Calculated properties

- gaseous Si(OMe)3(dmae), name: (2-dimethylaminoethoxy)trimethoxysilane: G0W0@ωB97X-D3(BJ)//ωB97X-D3(BJ) (remark: not checked against measurements) IE of occupied level 27, numbered from the top with degenerate levels merged 31.7 eV